First-principles data

the aqueous cleavage of the Hf-O bond of Hf(OH)3-OHf(OH)3 (a cluster model of HfO2) by HF, no further explicit waters, etchant at 1 mol/L, a path on which the metal first binds the new group
functional: LC-ωPBE-D3(BJ)/SMD//B3LYP-D4
remark: this method missed its lab check; includes the metal's uptake of water; the metal may hold too few waters; forms with a further bridge, which can be much lower, were left out
Gibbs energy change ΔG for forming the prereaction complex from the separated reactants at 25 °C: -18.2 kJ mol⁻¹
free energy of TS1 (Hf–F formation with H transfer) relative to the isolated reactants at 25 °C: -10.7 kJ mol⁻¹
relative Gibbs energy of intermediate 1 (bond intact, new group other than H2O on the metal center, 25 °C, separated reactants = 0): -85.6 kJ mol⁻¹
ΔG of TS2 vs. separated reactants (H transfer, 25 °C): -21.5 kJ mol⁻¹
second-intermediate free energy referenced to the free reactants (bond not yet broken, entering group other than water bonded to the metal, 25 °C): -70.0 kJ mol⁻¹
Gibbs free energy of the product complex relative to the separated reactants at 25 °C: -23.2 kJ mol⁻¹

hafnium oxide (Pca21), La(Hf), net spin 1 μB at charge 0 and 0 μB at charge -1
functional: HSE06
remark: the same atoms are lower as another defect; such values missed their lab check
effective phonon energy at charge 0, 0/-1 configuration coordinate: 28 meV
structural relaxation energy of the q = -1 state from the atomic positions of the q = 0 state: 1.55 eV
Huang-Rhys parameter for charge state -1, from the relaxed geometry of charge state 0: 44
effective phonon energy at charge -1, 0/-1 configuration coordinate: 31 meV
FWHM at 0 K of the luminescence from electron capture by a centre of charge 0: 0.63 eV

ZnF2(110), ligand transfer F* + NbCl5 → Cl* + NbFCl4, which hands Cl to a top Zn atom (originally bonded to 5 F), 1.65 nm² cell
functional: ωB97M-V//r²SCAN+rVV10
remark: not checked against measurements; the product has a lower form
ΔE (separated reactants → separated products): -0.04 eV
ΔE_des of the gaseous product: 1.82 eV

gallium nitride (P63mc), Co replacing Ga at a screw-type threading dislocation with a c-type Burgers vector, Burgers vector [0001], line along [0001], lowest core structure found, one defect per 10.4 Å of line
functional: r2SCAN
remark: this method missed its lab check in Si
binding energy to the dislocation (positive = attractive) at a Fermi level 1.02 eV above the VBM: 2.43 eV
binding energy to the dislocation (positive = attractive) at a Fermi level 2.25 eV above the VBM: 1.10 eV